| Compound | Case | Functional | Remark | Result |
|---|---|---|---|---|
| AlHMe2 adsorbed on amorphous HfO2 with 6.7 OH per nm² | intact molecule, surface coverage 0.84 nm^-2 | RPBE-D3//r2SCAN+rVV10 | not checked against measurements; one small patch, and a learned potential made the glass; counts from the monomer, though the vapour can be largely dimers | adsorption energy (negative if bound) -1.82 eV |
| CF$_2$ adsorbed on Si-CH$_3$-terminated a-SiO$_2$ (4.1 Si-CH$_3$ nm⁻²) | intact molecule, surface coverage 0.69 nm^-2 | rev-vdW-DF2//r2SCAN+rVV10 | not checked against measurements; one small patch, and a learned potential made the glass; at best metastable, as a reacted form is lower in r2SCAN+rVV10 | adsorption energy (negative if bound) -0.28 eV |
| RuO$_3$ on Si/Ru(0001) at an Si precoverage of 15.7 atoms/nm² | surface cell area 1.02 nm² | optB88-vdW//rev-vdW-DF2 | the same calculation in rev-vdW-DF2 missed its lab check on clean surfaces; the surface itself rearranges; an adsorbed state may be short-lived; the layer is metastable | adsorption energy (negative if bound) -6.22 eV; change in adsorption energy from the clean surface (positive if weaker) -1.34 eV |
| AlMe2(OiPr) adsorbed on hydroxylated anatase TiO2(001), with 4.7 terminal OH per nm² | intact molecule, surface coverage 0.78 nm^-2 | rev-vdW-DF2//r2SCAN+rVV10 | not checked against measurements; the real surface's reconstruction is left out; counts from the monomer, though the vapour can be largely dimers | adsorption energy (negative if bound) -1.98 eV |
| atomic N adsorbed on Si(100)-(2×1), with one H on each dimer atom | coverage 0.85 per nm² | RPBE-D3//r2SCAN+rVV10 | not checked against measurements; the gap nearly closes, so it's sensitive to the cell and method; a bond of the surface opens | adsorption energy (negative if bound) -4.60 eV; adsorption energy (against half a free N2 molecule) 0.46 eV |
| HCl adsorbed on θ-TaN(0001) whose next N layer is fully replaced by NH | intact molecule, surface coverage 1.12 nm^-2 | RPA@PBEsol//r2SCAN+rVV10 | not checked against measurements; an idealized termination; at best metastable, as a reacted form is lower in r2SCAN+rVV10 | adsorption energy (negative if bound) -0.26 eV |
| Mo(110) with adsorbed (CH$_3$)$_3$CNH$_2$ | - | optB88-vdW//rev-vdW-DF2 | the same calculation in rev-vdW-DF2 missed its lab check | adsorption energy (negative if bound) -1.40 eV; formation energy (against CH4(g), NH3(g) and H2(g)) 1.20 eV |
| fluorinated α-Al$_2$O$_3$(0001) (5.1 nm⁻² terminal F, 5.1 nm⁻² bridging F) with adsorbed HF | intact molecule, surface coverage 0.73 nm^-2 | rev-vdW-DF2//r2SCAN+rVV10 | not checked against measurements; a bond of the surface opens | adsorption energy (negative if bound) -0.71 eV |
| trifluoroacetylacetone (enol) adsorbed on Ir(111), with a quarter layer of O in fcc hollows (2×2) | intact molecule, surface coverage 0.98 nm^-2 | r2SCAN+rVV10 | not checked against measurements; a bond of the surface opens | adsorption energy (negative if bound) -2.05 eV |
| hexafluoroacetylacetone (enol) adsorbed on a free monolayer of MoS2, with one top S in 16 missing | coverage 0.72 per nm², intact | ωB97M-V//r2SCAN+rVV10 | not checked against measurements | adsorption energy (negative if bound) -0.69 eV |
| AlMe3 adsorbed on GaN(0001), with H on three in four of the top Ga atoms | coverage 0.95 per nm², intact | ωB97M-V//r2SCAN+rVV10 | not checked against measurements; the slab has an unscreened polarization field; counts from the monomer, though the vapour can be largely dimers; a bond of the surface opens | adsorption energy (negative if bound) -1.68 eV |
| B$_2$H$_6$ on the (0001) face of β-Si$_3$N$_4$ with surface densities of 6.0 nm⁻² F and 6.0 nm⁻² NH | intact molecule, surface coverage 0.67 nm^-2 | r2SCAN+rVV10 | not checked against measurements | adsorption energy (negative if bound) -0.29 eV |
| NH3 adsorbed on hydroxylated MgO(111), with 13.1 bridging OH per nm² | intact molecule, surface coverage 1.09 nm^-2 | r2SCAN+rVV10 | not checked against measurements | adsorption energy (negative if bound) -0.29 eV |
| CH3CH(CH3)NCHCHNC(CH2)CH3 adsorbed on Al/Co-terminated CoAl(110) | - | r2SCAN+rVV10//rev-vdW-DF2 | the same calculation in rev-vdW-DF2 missed its lab check; the slab's lower magnetic state isn't used | adsorption energy (negative if bound) -4.45 eV; formation energy (against CH4(g), NH3(g) and H2(g)) 6.43 eV |